Q: What does PBEsol give for manganous chloride (space group No. 164) (remark: not the ground state)?
A: The total magnetic moment per atom is 1.67 μ_B/atom.

Task: estimate the revPBE result for FeNi (space group No. 156).
Answer: total magnetic moment per atom 1.62 μ_B/atom
In the lab, Fe0.5Ni0.5 (alloy, Fm-3m) shows a saturation moment per atom of 1.56 μB (single crystal, 300 K, disordered, volume magnetization).